* intermetallic Cu₂Pt₂NiAl₅ in #38: PBEsol theoretical bandgap 0.00 eV
* intermetallic CsKZnSn in #40: HSE06 theoretical bandgap 0.98 eV